When gaseous W(CO)3(PH3) (name: tricarbonyl(phosphine)tungsten) is calculated with ωB97M-V//ωB97X-D3(BJ), the W(5d) character of the hole left by vertical ionisation is 66 %, the O(2p) character of the hole left by vertical ionisation is 17 %, the C(2p) character of the hole left by vertical ionisation is 10 % and the r_rms of the orbital vacated on vertical ionisation is 1.9 Å.
When gaseous WCpH2 (name: (cyclopentadienyl)dihydridotungsten) is calculated with ωB97M-V//ωB97X-D3(BJ) (remark: a ground state's spin is unsure), the W(5d) character of the hole left by vertical ionisation is 81 %, the C(2p) character of the hole left by vertical ionisation is 7 %, the H(1s) character of the hole left by vertical ionisation is 7 % and the r_rms of the orbital vacated on vertical ionisation is 1.5 Å.
When gaseous W(PF3) (name: (trifluorophosphine)tungsten) is calculated with ωB97M-V//ωB97X-D3(BJ) (remark: a ground state's spin is unsure), the W(5d) character of the hole left by vertical ionisation is 71 %, the P(3p) character of the hole left by vertical ionisation is 17 %, the F(2p) character of the hole left by vertical ionisation is 6 %, the fraction of the vertically ionized orbital outside the occupied free-atom shells is 5 % and the r_rms of the orbital vacated on vertical ionisation is 1.6 Å.
When gaseous W(OMe)4 (name: tetramethoxotungsten) is calculated with ωB97M-V//ωB97X-D3(BJ), the W(5d) character of the hole left by vertical ionisation is 68 %, the W(6s) character of the hole left by vertical ionisation is 26 %, the O(2p) character of the hole left by vertical ionisation is 4 % and the r_rms of the orbital vacated on vertical ionisation is 1.5 Å.
We ran ωB97M-V//ωB97X-D3(BJ) on gaseous WO2Cl (name: chlorodioxotungsten) and found that its W(5d) character of the hole left by vertical ionisation is 57 %, its W(6s) character of the hole left by vertical ionisation is 27 %, its O(2p) character of the hole left by vertical ionisation is 11 % and its r_rms of the orbital vacated on vertical ionisation is 1.4 Å.
We ran ωB97M-V//ωB97X-D3(BJ) on gaseous WF4(OH) (name: tetrafluoro(hydroxo)tungsten) and found that its W(5d) character of the hole left by vertical ionisation is 67 %, its F(2p) character of the hole left by vertical ionisation is 20 %, its fraction of the vertically ionized orbital outside the occupied free-atom shells is 6 % and its r_rms of the orbital vacated on vertical ionisation is 1.4 Å.
When gaseous W(CO)3 (name: tricarbonyltungsten) is calculated with ωB97M-V//ωB97X-D3(BJ), the W(5d) character of the hole left by vertical ionisation is 67 %, the O(2p) character of the hole left by vertical ionisation is 21 %, the C(2p) character of the hole left by vertical ionisation is 10 % and the r_rms of the orbital vacated on vertical ionisation is 1.8 Å.
We ran ωB97M-V//ωB97X-D3(BJ) on gaseous WF3Cl (name: chlorotrifluorotungsten) (remark: a ground state's spin is unsure) and found that its W(5d) character of the hole left by vertical ionisation is 68 %, its W(6s) character of the hole left by vertical ionisation is 22 %, its F(2p) character of the hole left by vertical ionisation is 5 % and its r_rms of the orbital vacated on vertical ionisation is 1.4 Å.
We ran ωB97M-V//ωB97X-D3(BJ) on gaseous WI3 (name: tungsten triiodide) and found that its W(5d) character of the hole left by vertical ionisation is 67 %, its I(5p) character of the hole left by vertical ionisation is 31 % and its r_rms of the orbital vacated on vertical ionisation is 1.9 Å.
When gaseous WO(OMe) (name: methoxooxotungsten) is calculated with ωB97M-V//ωB97X-D3(BJ), the W(5d) character of the hole left by vertical ionisation is 44 %, the W(6s) character of the hole left by vertical ionisation is 37 %, the O(2p) character of the hole left by vertical ionisation is 13 %, the fraction of the vertically ionized orbital outside the occupied free-atom shells is 5 % and the r_rms of the orbital vacated on vertical ionisation is 1.5 Å.
When gaseous W(CO)4(N2) (name: tetracarbonyl(dinitrogen)tungsten) is calculated with ωB97M-V//ωB97X-D3(BJ), the W(5d) character of the hole left by vertical ionisation is 65 %, the O(2p) character of the hole left by vertical ionisation is 18 %, the C(2p) character of the hole left by vertical ionisation is 10 %, the N(2p) character of the hole left by vertical ionisation is 5 % and the r_rms of the orbital vacated on vertical ionisation is 1.9 Å.
When gaseous WI5 (name: tungsten pentaiodide) is calculated with ωB97M-V//ωB97X-D3(BJ), the W(5d) character of the hole left by vertical ionisation is 66 %, the I(5p) character of the hole left by vertical ionisation is 32 % and the r_rms of the orbital vacated on vertical ionisation is 1.9 Å.